First-principles data

formula; space group; system; functional; volume [Å³/atom]
ordered Sn0.5Ge0.5O2; Cmmm; -; PET-MAD-S 1.6 (machine-learned potential); 10.7
CoRuNi2Ge4 (cobalt ruthenium nickel germanide); Pm; -2.4% uniaxial strain parallel to [010]; PBEsol; 13.3